1. the reaction SiClCH3* → SiCH3* + Cl* on Si/Ti-terminated C54-TiSi2(131) (axes a < b < c): RPBE//rev-vdW-DF2 activation barrier relative to the adsorbed reactant 0.05 eV